First-principles data

Compound & Space group & Functional & Remark & Result & experiment \\
\hline
CrMn$_{2}$Ta$_{2}$V & C2/m & r²SCAN & doubtful & mass per unit volume 11.38 g/cm3; average nearest-neighbour interatomic distance 2.573 Å; unit-cell edge length a 8.423 Å; b 5.001 Å; lattice constant c 4.845 Å; conventional unit cell angle β 124.8 deg & - \\
MgPPd$_{5}$ & P4/mmm & r²SCAN & - & mass per unit volume 9.246 g/cm3; average nearest-neighbour interatomic distance 2.508 Å; unit-cell edge length a 3.905 Å; lattice constant c 6.918 Å; ⟨d⟩ from the P site to its 8 NNs 2.407 Å & - \\
B2 AlPd & - & r²SCAN & - & mass per unit volume 7.799 g/cm3; average nearest-neighbour interatomic distance 2.642 Å; unit-cell edge length a 3.051 Å; ⟨d⟩ from the Al site to its 8 NNs 2.642 Å & density 7.812 g/cm³ (cubic, phase stable above 1128 K, X-ray), a = 3.05 Å (CsCl type) \\
Ti3Rh5 & P4/mmm & r²SCAN & - & mass per unit volume 9.340 g/cm3; average nearest-neighbour interatomic distance 2.567 Å; unit-cell edge length a 3.076 Å; lattice constant c 12.36 Å; average distance from the Rh site to its first coordination shell 2.815 Å & - \\
CuNa$_{4}$O$_{2}$RbSe & P4/mmm & r²SCAN & - & mass per unit volume 2.980 g/cm3; average nearest-neighbour interatomic distance 2.312 Å; unit-cell edge length a 4.686 Å; lattice constant c 8.931 Å; ⟨d⟩ from the Rb site to its 2 NNs 2.686 Å & - \\
OS$_{2}$Sc$_{2}$ & Cmc2$_{1}$ & r²SCAN+D3(BJ) & - & mass per unit volume 3.497 g/cm3; average nearest-neighbour interatomic distance 2.274 Å; unit-cell edge length a 3.516 Å; b 13.78 Å; lattice constant c 6.665 Å; average distance from the Sc site to its first coordination shell 2.337 Å & - \\
GaO & I4/mmm & r²SCAN & - & mass per unit volume 5.200 g/cm3; average nearest-neighbour interatomic distance 2.010 Å; unit-cell edge length a 3.633 Å; lattice constant c 8.296 Å; ⟨d⟩ from the Ga site to its 4 NNs 2.010 Å & - \\
Bi$_{2}$InS$_{3}$Sc$_{6}$ & C2/m & r²SCAN & - & mass per unit volume 5.788 g/cm3; average nearest-neighbour interatomic distance 2.686 Å; unit-cell edge length a 6.451 Å; b 11.17 Å; lattice constant c 7.472 Å; conventional unit cell angle β 106.7 deg & - \\
NbSi$_{4}$W & P4/nmm & r²SCAN & - & mass per unit volume 7.699 g/cm3; average nearest-neighbour interatomic distance 2.626 Å; unit-cell edge length a 3.236 Å; lattice constant c 16.03 Å; ⟨d⟩ from the Nb site to its 10 NNs 2.680 Å & - \\
HfNi$_{3}$Zn$_{4}$ & I4/mmm & r²SCAN & - & mass per unit volume 9.523 g/cm3; average nearest-neighbour interatomic distance 2.563 Å; unit-cell edge length a 5.127 Å; lattice constant c 8.175 Å; ⟨d⟩ from the Ni site to its 12 NNs 2.676 Å & - \\
ordered LuI$_{0.5}$Cl$_{0.5}$Br$_{2}$ & P1 & r²SCAN+D3(BJ) & - & mass per unit volume 5.017 g/cm3; average nearest-neighbour interatomic distance 2.710 Å; unit-cell edge length a 6.840 Å; b 6.952 Å; lattice constant c 6.991 Å; ⟨d⟩ from the Lu site to its 6 NNs 2.754 Å & - \\
AlLu$_{2}$O$_{6}$Sn$_{3}$ & C2/m & PBEsol & - & mass per unit volume 7.691 g/cm3; average nearest-neighbour interatomic distance 2.089 Å; unit-cell edge length a 5.575 Å; b 9.655 Å; lattice constant c 6.910 Å; conventional unit cell angle β 105.8 deg & - \\